ordered In$_{0.2}$Ga$_{0.8}$P in I$\bar{4}$m2 | revPBE | theoretical smallest direct gap 1.142 eV
WCl$_{6}$ in Im$\bar{3}$m, -0.5% biaxial strain in the (001) plane | r²SCAN+rVV10 | mass density 2.801 g/cc | mean nearest-neighbour (NN) spacing 2.288 Å | minimum first-shell coordination distance d$_{min}$ of W 2.288 Å | longest W–neighbour distance in the first coordination sphere 2.289 Å | relative change in the (001) interplanar spacing -0.041 %; vs measured: unstrained WCl6 (hexagonal): density 3.52 g/cm³ (given as specific gravity)
BaTiO3 in Amm2 | GW (G0W0@PBE) | theoretical energy band gap 4.0 eV; vs measured: BaTiO3 (P4mm): band gap 3.3 eV (n-type)
Pb2FeAsO6 in Fm-3m, at 5 GPa | PW91 | volume per atom 12 Å³/atom
ScAuSi in P-6m2 | r2SCAN (remark: doubtful) | mean density of states in a window of roughly ±0.4 eV centred on E$_{F}$ 0.175 states/eV per atom
Hf$_{3}$NbO$_{8}$ in P$\bar{4}$m2 | SCAN (remark: doubtful) | mean density of states in a window of roughly ±0.4 eV centred on E$_{F}$ 0.257 states/eV per atom
RuPdGe$_{2}$ in P2$_{1}$ | PBE (remark: doubtful) | mean density of states in a window of roughly ±0.2 eV centred on E$_{F}$ 0.194 states/eV per atom
MgCuPI in P4/mmm | PET-OMat-S (machine-learned potential) (remark: doubtful: the cell is unstable against strain in DFT) | second-order elastic constant C$_{44}$ 22.24 GPa | Poisson's ratio ν$_{H}$ in the Hill approximation 0.393